We ran HSE06 on triclinic Na2SnSi2O7 [#2] and found that its computed band gap is 5.6 eV. When tetragonal Ca2MnRh3As4 [#115] is calculated with r2SCAN, the field gradient Vzz (Ca) is 0.52 ×10²¹ V/m², the field gradient's asymmetry (Ca) is 0.32, the quadrupole coupling size (Ca) is 0.516 MHz, the highest NQR line (Ca) is 0.109 MHz, the field gradient Vzz (Mn) is 1.28 ×10²¹ V/m² and the field gradient's asymmetry (Mn) is 0.79. When orthorhombic YPtSn [#62] is calculated with r2SCAN, the mean Bader basin volume (Y) is 15.6 Å³, the mean Bader basin volume (Pt) is 27.9 Å³ and the mean Bader basin volume (Sn) is 22.0 Å³. When tetragonal La2GaSb4 [#115] is calculated with r²SCAN+rVV10, the resistivity times mean free path along worst axis is 161 ×10⁻¹⁶ Ω m². We ran HSE06 on LaAuOTe [Cmme] and found that its computed band gap is 1.2 eV. We ran r2SCAN on hexagonal Zr5CuSb3 [#193] and found that its permittivity at 633 nm (ε1) is 4.2 and its permittivity at 633 nm (ε2) is 19. We ran r²SCAN+rVV10 on tetragonal FeRuS2 [#115] and found that its interband ε2 (0.5 eV) is 31, its interband ε2 (0.75 eV) is 29, its interband ε2 (1 eV) is 24, its interband ε2 (1.25 eV) is 23, its interband ε2 (1.5 eV) is 22 and its interband ε2 (2 eV) is 17. When monoclinic La4Ni2Ag3 [#10] is calculated with r2SCAN (remark: metallic, and in good metals electrons carry most of the heat), the bulk over shear modulus is 2.96, the longitudinal sound speed is 3.24 km/s, the transverse sound speed is 1.57 km/s, the mean sound speed is 1.76 km/s, the Debye temperature is 181 K and the minimum lattice thermal conductivity is 0.42 W/(m K). When monoclinic H2BOF3·H2O [#14] is calculated with r²SCAN+rVV10, the energy above hull is 0.0 meV/atom, the cohesive energy is 4.33 eV/atom and the density is 2.11 g/cm³. When cubic TiTaMoCo [#216] is calculated with r2SCAN, the bulk modulus is 197 GPa. When rhombohedral La2Co3Si [#166] is calculated with r2SCAN, the magnetisation is 0.034 T and the spin polarisation at Fermi level is 1 %. When monoclinic Rb2KNpSe4 [#10] is calculated with r²SCAN+rVV10, the field gradient Vzz (K) is -1.55 ×10²¹ V/m², the field gradient's asymmetry (K) is 0.60, the quadrupole coupling size (K) is 2.27 MHz and the highest NQR line (K) is 1.20 MHz. When hexagonal Zr6FeGe2 [#189] is calculated with r2SCAN, the resistivity times mean free path along worst axis is 29.7 ×10⁻¹⁶ Ω m² and the spin polarisation of current is 31 %. We ran r²SCAN+U on CsNiO2 [C2/c] and found that its hole mass (along c) is 2.4 m_e and its hole mass (normal to the bc plane) is 20 m_e. We ran r2SCAN on monoclinic Mg3Ag2Zn4 [#12] and found that its reflectance (450 nm) is 78 %, its reflectance (550 nm) is 73 %, its reflectance (633 nm) is 74 % and its reflectance (650 nm) is 74 %. We ran r2SCAN on tetragonal BaCa2Mg3 [#123] and found that its field gradient Vzz (Ba) is -7.56 ×10²¹ V/m², its field gradient's asymmetry (Ba) is 0.00, its quadrupole coupling size (Ba) is 43.1 MHz, its highest NQR line (Ba) is 21.6 MHz, its field gradient Vzz (Ca) is 0.57 ×10²¹ V/m² and its field gradient's asymmetry (Ca) is 0.00. We ran r2SCAN on HfZr2Au [P4mm] and found that its electrons per atom (filled shells, Hf 5d) is 3.0, its band centre from the Fermi level (filled shells, Hf 5d) is -1.96 eV, its electrons per atom (filled shells, Zr 4d) is 3.1, its band centre from the Fermi level (filled shells, Zr 4d) is -1.42 eV, its electrons per atom (filled shells, Au 5d) is 9.5 and its band centre from the Fermi level (filled shells, Au 5d) is -5.41 eV. We ran r2SCAN on Sr2Mg3Al [R-3m] and found that its mean Bader charge (Sr) is 1.19 e, its mean Bader charge (Mg) is -0.02 e and its mean Bader charge (Al) is -2.31 e. We ran r²SCAN+SOC on tetragonal niobium oxytrichloride [#113] and found that its valence spin splitting is 3 meV and its conduction spin splitting is 16 meV. When orthorhombic Ca2AcNbN4 [#31] is calculated with r2SCAN, the electron mass (along c) is 0.57 m_e, the electron mass (along a) is 0.61 m_e and the electron mass (along b) is 1.4 m_e. We ran r2SCAN on monoclinic Hf3CS3 [#11] and found that its volume is 18 Å³ per atom. We ran HSE06 on C8H16N2O4 [P21] and found that its computed least direct gap is 6.35 eV and its computed band gap with spin-orbit coupling is 6.20 eV. When triclinic NaBi6O4(AsO4)4 [#2] is calculated with r2SCAN, the net spin moment (with spin-orbit coupling) is 0.98 μB per formula unit. When Hf2Mo3Si [P63/mmc] is calculated with r2SCAN, the states at the Fermi level is 0.70 per eV per atom. When rhombohedral Y8P3Te3S [#166] is calculated with r²SCAN+rVV10, the quadrupole coupling size (S) is 0.624 MHz and the highest NQR line (S) is 0.312 MHz. We ran r2SCAN on MgMnNiRh [F-43m] and found that its mean Bader basin volume (Mg) is 5.0 Å³, its mean Bader basin volume (Mn) is 11.9 Å³, its mean Bader basin volume (Ni) is 15.9 Å³ and its mean Bader basin volume (Rh) is 21.6 Å³. We ran r²SCAN+rVV10 on tetragonal Rb2Hg2SnI4 [#139] and found that its nearest neighbours (Hg–Sn) is 2.92 Å, its nearest neighbours (Sn–I) is 3.10 Å and its nearest neighbours (Rb–I) is 3.84 Å. When VIrGa [Cmcm] is calculated with r2SCAN, the resistivity times mean free path along worst axis is 43.3 ×10⁻¹⁶ Ω m². When triclinic Bi6CdO4(PO4)4 [#2] is calculated with r2SCAN, the mean Bader charge (Bi) is 2.06 e, the mean Bader charge (Cd) is 1.44 e, the mean Bader charge (P) is 3.86 e and the mean Bader charge (O) is -1.46 e. We ran r²SCAN+rVV10 on trigonal KCaYCl6 [#163] and found that its electron density of states mass is 8.2 m_e, its effective density of conduction states at 300 K is 5.9e+20 per cm³, its distance to the next conduction band is 0.00 eV, its hole mass is 5.1 m_e, its hole density of states mass is 11 m_e and its effective density of valence states at 300 K is 9.4e+20 per cm³. We ran r²SCAN+rVV10 shifted to the HSE06 gap on orthorhombic KCeAuS3 [#63] and found that its computed onset above band gap is 0.27 eV, its onset of direct absorption at 10 per μm is 2.17 eV, its direct absorption at 589 nm is 3.7 per μm and its efficiency of an ideal solar cell 0.5 μm thick by direct absorption is 18.5 %. We ran r2SCAN on orthorhombic Y2CuGa3 [#25] and found that its colour CIELAB (L*) is 74, its colour CIELAB (a*) is 6, its colour CIELAB (b*) is 6 and its colour CIELAB (C*) is 9.